First-principles data

Compound & System & Functional & Remark & Reaction-energy zero-point correction ΔZPE (free gas and pristine glass as reference) [eV] \\
\hline
sp²-hybridized amorphous BN & reaction B-N + HCl → B-Cl + H-N of one molecule with one B-N bond, scission of a representative 1.46 Å bond, with 3 N around the attacked boron and 3 B around the leaving nitrogen, whose other bonds lie 121° and 129° from it & r2SCAN+rVV10 & the glass is a bond-switching model; the molecule splits at another bond first & 0.19 \\